{"compound": "In-Ga-Zn oxide (amorphous, 5:1:3 metal atomic ratio)", "system": "O atom (bonded to 2 In and 2 Zn; 2.52 Å from the defect) at an O vacancy (charge 0; the missing O was bonded to 2 In and 2 Zn; nearest metals In at 1.4 Å, Zn at 1.8 Å, Zn at 2.6 Å, In at 2.6 Å and Zn at 3.1 Å)", "method": "r²SCAN", "remark": "such values missed their lab check; a learned potential made the glass; the sign means little, as η is near 1", "quadrupole coupling C_Q of ¹⁷O [MHz]": 2.03, "field-gradient asymmetry η": 0.90}
{"compound": "amorphous InGaZnO4", "system": "O atom (bonded to 2 In and 1 Ga; 2.97 Å from the defect) at interstitial H (charge -1; as H on metal; nearest metals Ga at 1.6 Å, Zn at 2.0 Å, Ga at 2.8 Å, In at 3.0 Å and Ga at 3.3 Å)", "method": "r²SCAN", "remark": "such values missed their lab check; a learned potential made the glass; usually not the lowest form at this charge; includes a lasting rearrangement of the glass", "quadrupole coupling C_Q of ¹⁷O [MHz]": 5.84, "field-gradient asymmetry η": 0.45}